Calculated properties

DFT-HSE06 run on GaAlO3 in R3c finished: mean atomic volume = 9 Å³/atom
AM05 run on ZrO2 in Pca21, Sb substituting for Zr, 1 in 16 finished: net spin magnetisation per cell = 0.998 μ_B, largest on-site spin moment = 0.267 μ_B